At the optB88-vdW//rev-vdW-DF2 level, the reaction Ru(cymene)* → Ru(cyclo[C(C(CH3)2)CHCHC(CH3)CHCH])* + H* on Ru(0001) (cymene: p-cymene) (remark: this method puts whole depositions too far uphill) shows a ΔrE for separately adsorbed species of -0.18 eV.

According to RPBE//rev-vdW-DF2, the reaction Ni(EtCp)* → Ni* + (EtCp)* on Ni-terminated δ-Ni2Si(100) (axes b < a < c) (remark: this method puts whole depositions too far uphill) has a ΔrE for separately adsorbed species of 0.23 eV.

According to rev-vdW-DF2//r2SCAN+rVV10, the reaction [C4H9O]* + Ru(tmm)(CO)3 → [C4H9O]Ru(tmm)(CO)2* + CO (Ru(tmm)(CO)3 = tricarbonyl(trimethylenemethane)ruthenium) at a full inhibitor layer of butanal (bound by butanal + H* → C4H9O*; 3.0 per nm²) on hydroxylated (-111) surface of monoclinic ZrO2, with 4.5 bridging OH groups per nm² (1.33 nm² supercell) (remark: not checked against measurements) has a reaction energy before product desorption, relative to the separated reactants of 1.75 eV.

According to r2SCAN+rVV10, the reaction [C2H5O]* + Ru(tmm)(CO)3 → [C2H5O]Ru(tmm)(CO)2* + CO (Ru(tmm)(CO)3 = tricarbonyl(trimethylenemethane)ruthenium) at a full inhibitor layer of ethanol (bound by EtOH → C2H5O* + ½ H2; 5.9 per nm²), less one molecule per cell, on clean Mo(110) (1.54 nm² supercell) (remark: not checked against measurements; the reference layer relaxed to a lower form) has a reaction energy including product desorption, relative to the separated reactants of -0.70 eV.